First-principles data

## Pca2₁ HfO₂ with Gd on 6.25% and Nb on 6.25% of the cation sites, fully relaxed at zero stress, one Hf₂₈Gd₂Nb₂O₆₄ special quasirandom structure, uniform switching path that exchanges the polar and spacer layers
r²SCAN results
remark: not checked against measurements
total energy change on polarization reversal with the dopant configuration frozen: -1.8 meV per formula unit
ferroelectric polarization Ps along c, half of the total reversal 2P_s: 51.5 μC cm⁻²

## Pca2₁ HfO₂ with La on 6.25% and W on 3.12% of the cation sites, fully relaxed at zero stress, one Hf₂₉La₂WO₆₄ special quasirandom structure, uniform switching path that exchanges the polar and spacer layers
r2SCAN+rVV10 results
remark: not checked against measurements
total energy change on polarization reversal with the dopant configuration frozen: 2.8 meV per formula unit
ferroelectric polarization Ps along c, half of the total reversal 2P_s: 52.2 μC cm⁻²

## ferroelectric orthorhombic phase of HfO₂ with 25% Zr on cation sites, the dopants filling neighbouring cation layers perpendicular to [100] one after another, zero stress, Hf₂₄Zr₈O₆₄ supercell, homogeneous switching with the polar and spacer layers exchanging roles
GGA-PBEsol results
remark: not checked against measurements
total energy change on polarization reversal with the dopant configuration frozen: 0.0 meV per formula unit
ferroelectric polarization Ps along c, half of the total reversal 2P_s: 54.5 μC cm⁻²

## ferroelectric orthorhombic phase of HfO₂ with 12.5% Ce on cation sites, the dopants filling neighbouring cation layers perpendicular to [100] one after another, zero stress, Hf₂₈Ce₄O₆₄ supercell, homogeneous switching with the polar and spacer layers exchanging roles
GGA-PBEsol results
remark: not checked against measurements
total energy change on polarization reversal with the dopant configuration frozen: -0.1 meV per formula unit
ferroelectric polarization Ps along c, half of the total reversal 2P_s: 50.6 μC cm⁻²

## Pca2₁ ZrO₂ with Y on 12.5% and Mo on 6.25% of the cation sites, zero pressure, single Zr₂₆Y₄Mo₂O₆₄ SQS realization, uniform (no nucleation or domain walls) switching through the tetragonal phase
GGA-PBEsol results
remark: not checked against measurements
total energy change on polarization reversal with the dopant configuration frozen: 0.9 meV per formula unit
ferroelectric polarization Ps along c, half of the total reversal 2P_s: 46.3 μC cm⁻²

## polar orthorhombic Hf₀.₅Zr₀.₅O₂ (space group 29) with cation-site Y at 6.25% and compensating O vacancies on 1.56% of the O sublattice, +3% biaxially strained (001) film, disorder represented by a single Hf₁₅Zr₁₅Y₂O₆₃ SQS, concerted polarization flip along the tetragonal pathway
GGA-PBEsol results
remark: not checked against measurements; the tetragonal structure is no minimum here, so the path may pass by others
total energy change on polarization reversal with the dopant configuration frozen: 12.5 meV per formula unit
ferroelectric polarization Ps along c, half of the total reversal 2P_s: 37.9 μC cm⁻²

## polar orthorhombic (Pca21) HfO2 with In on 6.25% of the cation sites and compensating vacancies on 1.56% of the O sites, stress-free, one quasi-random Hf30In2O63 cell, uniform polarization reversal with the polar and spacer layers swapping roles
GGA-PBEsol results
remark: not checked against measurements
total energy change on polarization reversal with the dopant configuration frozen: 9.0 meV per formula unit
ferroelectric polarization Ps along c, half of the total reversal 2P_s: 50.6 μC cm⁻²

## ferroelectric orthorhombic phase of HfO₂ with 75% Zr on cation sites, the dopants filling neighbouring cation layers perpendicular to [100] one after another, zero stress, Zr₂₄Hf₈O₆₄ supercell, homogeneous switching with the polar and spacer layers exchanging roles
r²SCAN results
remark: not checked against measurements
total energy change on polarization reversal with the dopant configuration frozen: 0.0 meV per formula unit
ferroelectric polarization Ps along c, half of the total reversal 2P_s: 52.0 μC cm⁻²

## polar orthorhombic HfO₂ (space group 29) with cation-site Y at 6.25% and compensating O vacancies on 1.56% of the O sublattice, fully relaxed at zero stress, one Hf₃₀Y₂O₆₃ special quasirandom structure, uniform switching path that exchanges the polar and spacer layers
r2SCAN+rVV10 results
remark: not checked against measurements
total energy change on polarization reversal with the dopant configuration frozen: 16.6 meV per formula unit
ferroelectric polarization Ps along c, half of the total reversal 2P_s: 49.3 μC cm⁻²

## polar orthorhombic (Pca21) ZrO2 with Ta on 12.5% of the cation sites and N on 6.25% of the anion sites, stress-free, one quasi-random Zr28Ta4O60N4 cell, uniform polarization reversal with the polar and spacer layers swapping roles
r²SCAN results
remark: not checked against measurements
total energy change on polarization reversal with the dopant configuration frozen: 30.5 meV per formula unit
ferroelectric polarization Ps along c, half of the total reversal 2P_s: 52.3 μC cm⁻²

## polar orthorhombic (Pca21) HfO2 with Al on 12.5% of the cation sites and compensating vacancies on 3.12% of the O sites, with the dopants filling adjacent cation planes in turn, normal to the polar phase's b axis, stress-free, Hf28Al4O62 cell, uniform polarization reversal with the polar and spacer layers swapping roles
r2SCAN+rVV10 results
remark: not checked against measurements; includes an atom's hop to another site
total energy change on polarization reversal with the dopant configuration frozen: -0.1 meV per formula unit
ferroelectric polarization Ps along c, half of the total reversal 2P_s: 52.5 μC cm⁻²

## polar orthorhombic Hf₀.₅Zr₀.₅O₂ (space group 29) with cation-site Cd at 3.12% and compensating O vacancies on 1.56% of the O sublattice, fully relaxed at zero stress, one Zr₁₆Hf₁₅CdO₆₃ special quasirandom structure, uniform switching path that exchanges the polar and spacer layers
r2SCAN+rVV10 results
remark: not checked against measurements
total energy change on polarization reversal with the dopant configuration frozen: 14.7 meV per formula unit
ferroelectric polarization Ps along c, half of the total reversal 2P_s: 50.6 μC cm⁻²

## polar orthorhombic HfO₂ (space group 29) with cation-site B at 6.25% and compensating O vacancies on 1.56% of the O sublattice, fully relaxed at zero stress, one Hf₃₀B₂O₆₃ special quasirandom structure, uniform switching path that exchanges the polar and spacer layers
GGA-PBEsol results
remark: not checked against measurements
total energy change on polarization reversal with the dopant configuration frozen: 75.0 meV per formula unit
ferroelectric polarization Ps along c, half of the total reversal 2P_s: 41.3 μC cm⁻²

## Pca2₁ ZrO₂ with Sc on 6.25% and Nb on 6.25% of the cation sites, fully relaxed at zero stress, one Zr₂₈Sc₂Nb₂O₆₄ special quasirandom structure, uniform switching path that exchanges the polar and spacer layers
r2SCAN+rVV10 results
remark: not checked against measurements
total energy change on polarization reversal with the dopant configuration frozen: 1.3 meV per formula unit
ferroelectric polarization Ps along c, half of the total reversal 2P_s: 53.9 μC cm⁻²

## ferroelectric orthorhombic phase of HfO₂ with 6.25% Ce on cation sites, the dopants filling neighbouring cation layers perpendicular to [010] one after another, zero stress, Hf₃₀Ce₂O₆₄ supercell, homogeneous switching with the polar and spacer layers exchanging roles
GGA-PBEsol results
remark: not checked against measurements
total energy change on polarization reversal with the dopant configuration frozen: -0.1 meV per formula unit
ferroelectric polarization Ps along c, half of the total reversal 2P_s: 52.0 μC cm⁻²

## Pca2₁ ZrO₂ with Lu on 6.25% and Ta on 6.25% of the cation sites, zero pressure, single Zr₂₈Lu₂Ta₂O₆₄ SQS realization, uniform (no nucleation or domain walls) switching through the tetragonal phase
GGA-PBEsol results
remark: not checked against measurements
total energy change on polarization reversal with the dopant configuration frozen: -2.5 meV per formula unit
ferroelectric polarization Ps along c, half of the total reversal 2P_s: 54.3 μC cm⁻²

## wurtzite AlN with B on 25% of the cation sites, with the dopants filling whole columns along c, stress-free, Al36B12N48 cell, uniform polarization reversal through the layered hexagonal structure
GGA-PBEsol results
remark: not checked against measurements
total energy change on polarization reversal with the dopant configuration frozen: 0.0 meV per formula unit

## Sc/F co-substituted polar orthorhombic Hf₀.₅Zr₀.₅O₂, Sc at 6.25% of the cation sublattice and F at 3.12% of the anion sublattice, fully relaxed at zero stress, one Hf₁₅Zr₁₅Sc₂O₆₂F₂ special quasirandom structure, uniform switching path that exchanges the polar and spacer layers
r²SCAN results
remark: not checked against measurements
total energy change on polarization reversal with the dopant configuration frozen: 33.8 meV per formula unit
ferroelectric polarization Ps along c, half of the total reversal 2P_s: 49.8 μC cm⁻²

## oxygen-deficient ferroelectric o-phase HfO₂ (Pca2_1), uncompensated, O-site vacancy fraction 3.12%, (001) film at 0% biaxial strain, Hf32O62 cell, uniform polarization reversal with the polar and spacer layers swapping roles
GGA-PBEsol results
remark: not checked against measurements
total energy change on polarization reversal with the dopant configuration frozen: 13.1 meV per formula unit
ferroelectric polarization Ps along c, half of the total reversal 2P_s: 55.2 μC cm⁻²

## wurtzite AlN doped with 50% Cr on the cation sites, stress-free, one Al₂₄Cr₂₄N₄₈ SQS, homogeneous ferroelectric reversal along the path through the layered-hexagonal nonpolar reference
LDA results
remark: not checked against measurements; a structure wasn't relaxed in its final electronic state; an electronic state is unsure; a structure has almost no gap, so the k-mesh may be too coarse
total energy change on polarization reversal with the dopant configuration frozen: -10.4 meV per formula unit

## Nb/N co-substituted polar orthorhombic Hf₀.₅Zr₀.₅O₂, Nb at 12.5% of the cation sublattice and N at 6.25% of the anion sublattice, fully relaxed at zero stress, one Hf₁₄Zr₁₄Nb₄O₆₀N₄ special quasirandom structure, uniform switching path that exchanges the polar and spacer layers
GGA-PBEsol results
remark: not checked against measurements
total energy change on polarization reversal with the dopant configuration frozen: 33.2 meV per formula unit
ferroelectric polarization Ps along c, half of the total reversal 2P_s: 57.4 μC cm⁻²

## Pca2₁ ZrO₂ with Y on 6.25% and Ta on 6.25% of the cation sites, 0% biaxially strained (001) film, disorder represented by a single Zr₂₈Y₂Ta₂O₆₄ SQS, concerted polarization flip along the tetragonal pathway
r²SCAN results
remark: not checked against measurements
total energy change on polarization reversal with the dopant configuration frozen: -3.8 meV per formula unit
ferroelectric polarization Ps along c, half of the total reversal 2P_s: 50.7 μC cm⁻²

## Pca2₁ ZrO₂ with Y on 6.25% and Nb on 6.25% of the cation sites, zero pressure, single Zr₂₈Y₂Nb₂O₆₄ SQS realization, uniform (no nucleation or domain walls) switching through the tetragonal phase
r2SCAN+rVV10 results
remark: not checked against measurements
total energy change on polarization reversal with the dopant configuration frozen: -3.1 meV per formula unit
ferroelectric polarization Ps along c, half of the total reversal 2P_s: 53.0 μC cm⁻²

## polar orthorhombic (Pca21) ZrO2 with Gd on 3.12% of the cation sites and Nb on 3.12% of the cation sites, stress-free, one quasi-random Zr30GdNbO64 cell, uniform polarization reversal with the polar and spacer layers swapping roles
LDA results
remark: not checked against measurements
total energy change on polarization reversal with the dopant configuration frozen: 0.1 meV per formula unit
ferroelectric polarization Ps along c, half of the total reversal 2P_s: 56.2 μC cm⁻²

## Pca21-phase HfO₂ doped with 6.25% Gd and 3.12% Si (cation-site basis) and containing 1.56% compensating O vacancies (O-site basis), fully relaxed at zero stress, one Hf₂₉Gd₂SiO₆₃ special quasirandom structure, uniform switching path that exchanges the polar and spacer layers
r²SCAN results
remark: not checked against measurements; includes an atom's hop to another site
total energy change on polarization reversal with the dopant configuration frozen: 22.0 meV per formula unit
ferroelectric polarization Ps along c, half of the total reversal 2P_s: 42.2 μC cm⁻²

## Ga/F co-substituted polar orthorhombic Hf₀.₅Zr₀.₅O₂, Ga at 6.25% of the cation sublattice and F at 3.12% of the anion sublattice, fully relaxed at zero stress, one Hf₁₅Zr₁₅Ga₂O₆₂F₂ special quasirandom structure, uniform switching path that exchanges the polar and spacer layers
GGA-PBEsol results
remark: not checked against measurements
total energy change on polarization reversal with the dopant configuration frozen: 34.9 meV per formula unit
ferroelectric polarization Ps along c, half of the total reversal 2P_s: 47.7 μC cm⁻²

## Pca2₁ ZrO₂ with Al on 12.5% and Nb on 12.5% of the cation sites, fully relaxed at zero stress, one Zr₂₄Al₄Nb₄O₆₄ special quasirandom structure, uniform switching path that exchanges the polar and spacer layers
GGA-PBEsol results
remark: not checked against measurements
total energy change on polarization reversal with the dopant configuration frozen: 6.8 meV per formula unit
ferroelectric polarization Ps along c, half of the total reversal 2P_s: 37.9 μC cm⁻²

## Pca2₁ Hf₀.₅Zr₀.₅O₂ with Al on 12.5% and Ta on 12.5% of the cation sites, fully relaxed at zero stress, one Hf₁₂Zr₁₂Al₄Ta₄O₆₄ special quasirandom structure, uniform switching path that exchanges the polar and spacer layers
LDA results
remark: not checked against measurements
total energy change on polarization reversal with the dopant configuration frozen: 10.7 meV per formula unit
ferroelectric polarization Ps along c, half of the total reversal 2P_s: 46.2 μC cm⁻²

## polar orthorhombic HfO₂ (space group 29) with cation-site Ca at 3.12% and compensating O vacancies on 1.56% of the O sublattice, (111)-oriented film at +3% epitaxial strain, biaxial, one Hf₃₁CaO₆₃ special quasirandom structure, uniform switching in which polar layers become spacers and vice versa
GGA-PBEsol results
remark: not checked against measurements
total energy change on polarization reversal with the dopant configuration frozen: 7.9 meV per formula unit
ferroelectric polarization Ps along c, half of the total reversal 2P_s: 42.0 μC cm⁻²

## polar orthorhombic ZrO₂ (space group 29) with cation-site Sr at 3.12% and compensating O vacancies on 1.56% of the O sublattice, 0% biaxially strained (001) film, disorder represented by a single Zr₃₁SrO₆₃ SQS, concerted polarization flip along the tetragonal pathway
r²SCAN results
remark: not checked against measurements
total energy change on polarization reversal with the dopant configuration frozen: 23.8 meV per formula unit
ferroelectric polarization Ps along c, half of the total reversal 2P_s: 46.3 μC cm⁻²

## polar orthorhombic ZrO₂ (space group 29) with a cation-site Ti fraction of 9.38%, fully relaxed at zero stress, one Zr₂₉Ti₃O₆₄ special quasirandom structure, uniform switching path that exchanges the polar and spacer layers
GGA-PBEsol results
remark: not checked against measurements
total energy change on polarization reversal with the dopant configuration frozen: 0.2 meV per formula unit
ferroelectric polarization Ps along c, half of the total reversal 2P_s: 50.3 μC cm⁻²

## polar orthorhombic Hf₀.₅Zr₀.₅O₂ (space group 29) with a cation-site Ge fraction of 6.25%, (001)-oriented film at 0% epitaxial strain, biaxial, one Hf₁₅Zr₁₅Ge₂O₆₄ special quasirandom structure, uniform switching in which polar layers become spacers and vice versa
r²SCAN results
remark: not checked against measurements
total energy change on polarization reversal with the dopant configuration frozen: -0.1 meV per formula unit
ferroelectric polarization Ps along c, half of the total reversal 2P_s: 41.3 μC cm⁻²